Calculated properties

Within PBEsol, orthorhombic NiSi3P3 (Imm2) is found to have a PBEsol orientation-averaged coefficient of linear thermal expansion α at 300 K in the full quasiharmonic approximation of 3.2 10⁻⁶/K and a fraction of the positive thermal expansion canceled by negative-Grüneisen modes at 300 K (PBEsol) of 41 %.

YAu2Si2 (I4/mmm) was studied in PBEsol, fully quasi-harmonic, where its PBEsol orientation-averaged coefficient of linear thermal expansion α at 300 K in the full quasiharmonic approximation equals 14.4 10⁻⁶/K.

orthorhombic Cu3Si5P8 (Pmm2) was studied in PBEsol, where its PBEsol orientation-averaged coefficient of linear thermal expansion α at 300 K in the full quasiharmonic approximation equals 4.5 10⁻⁶/K and its fraction of the positive thermal expansion canceled by negative-Grüneisen modes at 300 K (PBEsol) equals 21 %.

Within PBEsol, fully quasi-harmonic, cubic VKCs2F6 (Fm-3m) is found to have a PBEsol orientation-averaged coefficient of linear thermal expansion α at 300 K in the full quasiharmonic approximation of 41.3 10⁻⁶/K.

Within PBEsol, orthorhombic Al2PdMo2B2 (Cmmm) is found to have a PBEsol orientation-averaged coefficient of linear thermal expansion α at 300 K in the full quasiharmonic approximation of 8.6 10⁻⁶/K and a proportion of the positive thermal expansion contribution cancelled by negative-Grüneisen phonons at 300 K in PBEsol of 0.0 %.

hexagonal LuLa7 (P-6m2) was studied in PBEsol, where its PBEsol orientation-averaged coefficient of linear thermal expansion α at 300 K in the full quasiharmonic approximation equals 7.5 10⁻⁶/K and its fraction of the positive thermal expansion canceled by negative-Grüneisen modes at 300 K (PBEsol) equals 18 %.

Within PBEsol, cubic Tl4TbLi3 (Im-3m) is found to have a PBEsol orientation-averaged coefficient of linear thermal expansion α at 300 K in the full quasiharmonic approximation of 25.1 10⁻⁶/K, a fraction of the positive thermal expansion canceled by negative-Grüneisen modes at 300 K (PBEsol) of 0.0 % and an adiabatic dT/dP at T = 300 K (DFT-PBEsol) of 11.2 K/GPa.

tetragonal Ni4ScH4 (I4/m) was studied in PBEsol, fully quasi-harmonic, where its PBEsol orientation-averaged coefficient of linear thermal expansion α at 300 K in the full quasiharmonic approximation equals 16.2 10⁻⁶/K.

Within PBEsol, WPdP8 (P-31c) is found to have a PBEsol orientation-averaged coefficient of linear thermal expansion α at 300 K in the full quasiharmonic approximation of 6.8 10⁻⁶/K and a fraction of the positive thermal expansion canceled by negative-Grüneisen modes at 300 K (PBEsol) of 0.0 %.

hexagonal BeErSi (P63/mmc) was studied in PBEsol, where its PBEsol orientation-averaged coefficient of linear thermal expansion α at 300 K in the full quasiharmonic approximation equals 9.0 10⁻⁶/K.

Within PBEsol, cubic Hg2DyPm (Fm-3m) is found to have a PBEsol orientation-averaged coefficient of linear thermal expansion α at 300 K in the full quasiharmonic approximation of 14.7 10⁻⁶/K and a proportion of the positive thermal expansion contribution cancelled by negative-Grüneisen phonons at 300 K in PBEsol of 6 %.

Within PBEsol, rhombohedral Ta4TbC5 (R-3m) is found to have a PBEsol orientation-averaged coefficient of linear thermal expansion α at 300 K in the full quasiharmonic approximation of 6.5 10⁻⁶/K, a fraction of the positive thermal expansion canceled by negative-Grüneisen modes at 300 K (PBEsol) of 0.0 % and an abs(mean αL) (PBEsol, 300 K) of 6.2 10⁻⁶/K.

Within PBEsol, fully quasi-harmonic, M'-TaErO4 is found to have a PBEsol orientation-averaged coefficient of linear thermal expansion α at 300 K in the full quasiharmonic approximation of 8.7 10⁻⁶/K.

Within PBEsol, orthorhombic Ni4LaSrP4 (Cmmm) is found to have a PBEsol orientation-averaged coefficient of linear thermal expansion α at 300 K in the full quasiharmonic approximation of 19.3 10⁻⁶/K, a fraction of the positive thermal expansion canceled by negative-Grüneisen modes at 300 K (PBEsol) of 0.0 % and a B(0 K)·[αV(300 K)/3]² calculated with PBEsol of 29.4 J/(m³ K²).

rock-salt DyAs was studied in PBEsol, fully quasi-harmonic, where its PBEsol orientation-averaged coefficient of linear thermal expansion α at 300 K in the full quasiharmonic approximation equals 10.2 10⁻⁶/K.

cubic La4Sb3 (I-43d) was studied in PBEsol, where its PBEsol orientation-averaged coefficient of linear thermal expansion α at 300 K in the full quasiharmonic approximation equals 11.5 10⁻⁶/K, its fraction of the positive thermal expansion canceled by negative-Grüneisen modes at 300 K (PBEsol) equals 0.0 % and its PBEsol thermal expansion mismatch with 8 × 10⁻⁶/K (average linear coefficient from 300 to 1000 K) equals 3.4 10⁻⁶/K.

Within PBEsol, Heusler InZrNi2 (Fm-3m) is found to have a PBEsol orientation-averaged coefficient of linear thermal expansion α at 300 K in the full quasiharmonic approximation of 13.1 10⁻⁶/K and a fraction of the positive thermal expansion canceled by negative-Grüneisen modes at 300 K (PBEsol) of 0.0 %.

Within PBEsol, fully quasi-harmonic, β-MoB (Cmcm) is found to have a PBEsol orientation-averaged coefficient of linear thermal expansion α at 300 K in the full quasiharmonic approximation of 5.6 10⁻⁶/K.

Within PBEsol, TbTl (Pm-3m) is found to have a PBEsol orientation-averaged coefficient of linear thermal expansion α at 300 K in the full quasiharmonic approximation of 17.7 10⁻⁶/K, a fraction of the positive thermal expansion canceled by negative-Grüneisen modes at 300 K (PBEsol) of 0.0 % and a mean linear CTE mismatch vs 21 × 10⁻⁶/K at 300 K (PBEsol) of 5.0 10⁻⁶/K.

tetragonal TaTiSr2O6 (I4/m) was studied in PBEsol, fully quasi-harmonic, where its PBEsol orientation-averaged coefficient of linear thermal expansion α at 300 K in the full quasiharmonic approximation equals 10.7 10⁻⁶/K.

Within PBEsol, fully quasi-harmonic, orthorhombic AuPd2ZnO6 (Cmmm) is found to have a PBEsol orientation-averaged coefficient of linear thermal expansion α at 300 K in the full quasiharmonic approximation of 7.4 10⁻⁶/K.

Within PBEsol, Dy2Pt4Ga3 (Cmce) is found to have a PBEsol orientation-averaged coefficient of linear thermal expansion α at 300 K in the full quasiharmonic approximation of 12.3 10⁻⁶/K and a proportion of the positive thermal expansion contribution cancelled by negative-Grüneisen phonons at 300 K in PBEsol of 0.0 %.

rhombohedral Pb2CdPd5Mg2 (R3m) was studied in PBEsol, where its PBEsol orientation-averaged coefficient of linear thermal expansion α at 300 K in the full quasiharmonic approximation equals 21.2 10⁻⁶/K and its fraction of the positive thermal expansion canceled by negative-Grüneisen modes at 300 K (PBEsol) equals 0.0 %.

L12 Tl3Y was studied in PBEsol, where its PBEsol orientation-averaged coefficient of linear thermal expansion α at 300 K in the full quasiharmonic approximation equals 23.7 10⁻⁶/K, its fraction of the positive thermal expansion canceled by negative-Grüneisen modes at 300 K (PBEsol) equals 0.0 % and its mean linear CTE mismatch vs 21 × 10⁻⁶/K at 300 K (PBEsol) equals 0.6 10⁻⁶/K.